## TaAs (space group I4_1md, tetragonal), substrate-free layer, 1.17 nm thick, parallel to the (001) plane, thickness: 8 atomic layers, termination: asymmetric (Ta on top), adsorbate: O (ordered, top side only), coverage: 8.4 atoms/nm²
PBEsol + non-self-consistent spin-orbit coupling on rescaled r2SCAN geometries results
density of states at the Fermi level (per atom of the conductor): 0.298 states/(eV atom)

## Ti (space group P63/mmc), free-standing 0.76 nm thick (10-10) film, 6 atomic layers, both faces Ti-terminated and cut 0.85 Å above the next layer
PBEsol on rescaled r2SCAN geometries results
remark: a lower magnetic state may have been missed; the relaxation wasn't fully converged; functionals differ widely on its moments
density of states at the Fermi level: 1.78 states/(eV atom)